Formula, Symmetry, Case, Method, Remark, Result, lab value
MgP2O6, I-42m, -, r2SCAN, -, D_calc 1.72 g cm⁻³; formation energy with respect to competing phases 60 meV/atom; energy of cohesion 5.37 eV per atom, MgP2O6 (amorphous): density 2.43 g/cm³ (melt-quenched glass)
Zr2Cd(1 0 5) surface, "I4/mmm, No. 139", -, r2SCAN, -, surface energy σ 1.59 J m⁻², -
elpasolite Cs2NaBiF6, Fm-3m, -, r2SCAN, -, shear modulus G 19 GPa; tensile modulus 50 GPa, -
TlGeCl3, P63mc, no spin, r2SCAN, -, calculated minimum direct band gap 3.91 eV, -
BaSb, "P-62m, No. 189", -, r2SCAN+rVV10, -, D_calc 5.02 g cm⁻³; formation energy with respect to competing phases 2 meV/atom; energy of cohesion 3.73 eV per atom, -
NaEuZnO3, "P63mc, No. 186", -, r2SCAN, -, D_calc 5.84 g cm⁻³; formation energy with respect to competing phases 48 meV/atom; energy of cohesion 4.42 eV per atom, -
Ra2LaBiO6, "C2/m, No. 12", -, HSE06, -, cell volume per atom 17.4 Å^3/atom, -
SbOCl3, "I-43m, No. 217", -, r2SCAN+D4, -, magnetic moment 0.00 Bohr magnetons per atom, -
NaFePO5, "P1, No. 1", transition: Curie, r2SCAN+U fit to orders, -, Curie–Weiss temperature ΘCW from exchange parameters fitted to magnetic orderings -147 K, -
CsLi2FeF6, "R-3m, No. 166", -, r2SCAN+U, the magnetic order is undecided, magnetic moment 0.00 Bohr magnetons per atom, -
CsLi2Ga2Sn2, "R-3m, No. 166", -, r2SCAN, -, ΔEf -0.36 eV per atom, -
Cu3PdO4, "P2/c, No. 13", -, r2SCAN, -, maximum altermagnetic splitting ΔE_max 0.30 eV; mean altermagnetic band splitting 0.059 eV; energy of the lowest non-altermagnetic order relative to the lowest altermagnetic order 5.8 meV per magnetic atom, -
NiPtO3, "R-3, No. 148", -, r2SCAN, -, ΔEf -0.84 eV per atom, -
Y4Pt7Ga6, "Im-3m, No. 229", -, r2SCAN, -, magnetic moment 0.00 Bohr magnetons per atom, -
CeNi4Cd, "F-43m, No. 216", -, r2SCAN, -, D_calc 9.41 g cm⁻³; formation energy with respect to competing phases -19 meV/atom; energy of cohesion 4.25 eV per atom; Fermi-level density of states 0.36 per eV per atom, -
CaCu2P2, "I4/mmm, No. 139", -, r2SCAN, -, magnetic moment 0.00 Bohr magnetons per atom, -